- RhNi in I41/amd, tetragonal, neutral Rh vacancy, 36-atom host supercell: r2SCAN+SOC density of states within about 0.4 eV of the Fermi level 1.612 states/eV per atom
- BeCdSe2(100) slab in Pmn21, orthorhombic, thickness t = 9.7 Å: mTASK electron affinity 2.54 eV